{"compound": "rhombohedral Ti2Fe3P2", "space_group": "R3m", "method": "TASK", "hole mass (harmonic mean over directions) [m_e]": 0.572}